{"compound": "SrCdSn2O6", "space_group": "R3", "method": "HSE06 hybrid DFT", "magnetic moment per atom [μ_B/atom]": 0.00}
{"compound": "zinc blende technetium mononitride", "method": "HSE06+D3", "magnetic moment per atom [μ_B/atom]": 0.00}